Calculated properties

r2SCAN+rVV10 run on clean Cu(111), Cl atom (bonded to 3 Cu of the surface) of reacted POCl3 (split into Cl2OP (on Cu) and Cl (on Cu)), at a coverage of 1.14/nm² (remark: other products may be lower) finished: d_min(Cl_ads–Cu_surf) = 2.35 angstrom, max. Cl-Cu bond length (adsorbate-substrate) = 2.37 angstrom, z coordinate relative to the highest non-hydrogen atom of the slab without adsorbate = 1.9 angstrom